Simulation summary

According to r²SCAN, the (010) surface of Au6In3Sb2 (space group P21/c) (11.3 Å film) has a γ_surf of 0.5 J/m^2.
According to GGA-PBEsol, trigonal CuSnSb(11-20) surface (space group P3m1, no. 156) (8.1 Å thick film) has a γ_surf of 0.8 J/m^2.
At the GAM level, the (100) surface of BaMgAg2In (space group I-4m2) (4.5 Å film) (remark: doubtful: it includes the strain energy of another functional's geometry) shows a γ_surf of 0.6 J/m^2.
According to GGA-PBEsol, tetragonal BaAg₂Al₂(100) surface (space group I4/mmm, no. 139) (8.9 Å thick film) has a γ_surf of 0.9 J/m^2.
According to r²SCAN, hexagonal HfPo(11-20) surface (space group P6₃/mmc, no. 194) (5.6 Å thick film) has a γ_surf of 0.6 J/m^2.
At the r2SCAN+SOC level, monoclinic PtCuZn₃(001) surface (space group C2/c, no. 15) (4.3 Å thick film) (remark: doubtful: it includes the strain energy of another functional's geometry) shows a γ_surf of 1.1 J/m^2.
At the r²SCAN level, rhombohedral Ti₂In₂N(10-11) surface (space group R-3m, no. 166) (8.1 Å thick film) shows a γ_surf of 1.7 J/m^2.
At the HSE level, rhombohedral Na₂Li₂PbSb₂(0001) surface (space group R-3m, no. 166) (8.4 Å thick film) shows a γ_surf of 0.2 J/m^2.
At the GGA-PBEsol level, tetragonal PdCu₂(001) surface (space group I4/mmm, no. 139) (17.8 Å thick film) shows a γ_surf of 2.0 J/m^2.
At the GGA-PBEsol level, tetragonal CeNiSb₂(100) surface (space group P4/nmm, no. 129) (13.0 Å thick film) shows a γ_surf of 1.1 J/m^2.
According to r²SCAN, trigonal LiSrZnF₆(11-20) surface (space group P312, no. 149) (10.3 Å thick film) has a γ_surf of 0.5 J/m^2.
According to r²SCAN, tetragonal CaY₄Rh₅(101) surface (space group P4/mmm, no. 123) (10.0 Å thick film) has a γ_surf of 1.8 J/m^2.
According to DFT-LDA, tetragonal Ti₂Ir(100) surface (space group I4/mmm, no. 139) (7.6 Å thick film) (remark: doubtful: it includes the strain energy of another functional's geometry) has a γ_surf of 3.3 J/m^2.
At the r2SCAN+SOC level, orthorhombic LaPdZn₂Si(010) surface (space group Imm2, no. 44) (8.6 Å thick film) shows a γ_surf of 1.2 J/m^2.
According to r2SCAN+rVV10, monoclinic SrO₂(010) surface (space group C2/c, no. 15) (7.6 Å thick film) has a γ_surf of 1.3 J/m^2.
At the MACE-MPA-0 (machine-learned potential) level, orthorhombic SrNiAs₂(100) surface (space group Cmcm, no. 63) (8.7 Å thick film) shows a γ_surf of 0.9 J/m^2.
According to MACE-MPA-0 (machine-learned potential), rhombohedral RbAlSbH(11-20) surface (space group R3m, no. 160) (8.7 Å thick film) has a γ_surf of 0.3 J/m^2.
At the r²SCAN level, tetragonal Zr₃Se(110) surface (space group I-4, no. 82) (7.8 Å thick film) shows a γ_surf of 1.5 J/m^2.
According to r²SCAN, tetragonal Ru₃RhAl₄(110) surface (space group P4/mmm, no. 123) (6.3 Å thick film) has a γ_surf of 2.4 J/m^2.
According to r²SCAN, cubic CaAlF₆(001) surface (space group Fm-3m, no. 225) (4.0 Å thick film) has a γ_surf of 0.4 J/m^2.
At the optPBE-vdW level, cubic Y₃Al(311) surface (space group Pm-3m, no. 221) (8.5 Å thick film) (remark: doubtful: it includes the strain energy of another functional's geometry) shows a γ_surf of 1.2 J/m^2.
At the GGA-PBEsol level, the (110) surface of Mn4Co3Ni (space group P4/mmm) (10.0 Å film) shows a γ_surf of 2.6 J/m^2.
According to r2SCAN+SOC, tetragonal V₄MoIr₅(110) surface (space group P4/mmm, no. 123) (7.7 Å thick film) (remark: doubtful: it includes the strain energy of another functional's geometry) has a γ_surf of 3.3 J/m^2.
At the HSE level, orthorhombic InAlBSb₃(010) surface (space group Imm2, no. 44) (8.3 Å thick film) (remark: doubtful: it includes the strain energy of another functional's geometry) shows a γ_surf of 0.5 J/m^2.